Simulation summary

Crystal  Symmetry  Functional  Result
ordered Mg$_{0.2}$Zn$_{0.8}$S  #82  r2SCAN  atomic volume 20.2 A^3/atom
Ca2SrSn2O7  I4/mmm  MACE-MPA-0 (machine-learned potential)  enthalpy of formation -2.43 eV atom⁻¹
ordered Pd$_3$Te$_{1.5}$Se$_{0.5}$  #146  r2SCAN  a 6.722 Å; unit cell dimension c 15.99 Å; ρ 8.761 g/cm3; average distance from each atom to its closest neighbor 2.611 Å
MgZnO2  I-42d  r2SCAN  atomic volume 11.8 A^3/atom